Calculated properties

With DFT-PBEsol, we obtain for a neutral In vacancy in InN (F-43m) (32-atom cell) a net spin moment of the cell of 3.075 μB and a largest spin moment on one atom of 0.422 μB.
Calculations on a neutral Lu vacancy in LuNiP (F-43m) (24-atom cell) with AM05 (remark: doubtful: the moment doesn't fit the electron count, so bands are partly filled on this k-mesh) yield a net spin moment of the cell of 1.489 μB and a largest spin moment on one atom of 0.293 μB.
With DFT (r2SCAN), we obtain for Ag substituting for Cd (site 2 of 2) in CdHgZnS<sub>3</sub> (P3m1) (25% Ag) (remark: doubtful) a net spin moment of the cell of 0.206 μB and a largest spin moment on one atom of 0.042 μB.
With DFT (r2SCAN), we obtain for P substituting for Se in Mg<sub>2</sub>SSe (P-4m2) (1 in 8) a net spin moment of the cell of 0.998 μB and a largest spin moment on one atom of 0.300 μB.
Calculations on a neutral Si vacancy (site 2 of 2) in HfZrSi<sub>2</sub>O<sub>8</sub> (I-4m2) (36-atom cell) with DFT-PBEsol yield a net spin moment of the cell of 4 μB and a largest spin moment on one atom of 0.694 μB.
Calculations on a neutral Al vacancy (site 1 of 6) in Al<sub>6</sub>N<sub>5</sub>P (Cm) (36-atom cell) with DFT-PBE yield a net spin moment of the cell of 0.999 μB and a largest spin moment on one atom of 0.396 μB.
Calculations on Ti substituting for Sb (site 2 of 3) in a sheet of ScSb<sub>3</sub>Se<sub>2</sub>Te<sub>4</sub> (1 in 6) with DFT (LDA) yield a net spin moment of the cell of 0.922 μB and a largest spin moment on one atom of 0.582 μB.
Calculations on a neutral Y vacancy in YSc<sub>3</sub>O<sub>6</sub> (R3) (40-atom cell) with DFT (LDA) yield a net spin moment of the cell of 3 μB and a largest spin moment on one atom of 0.561 μB.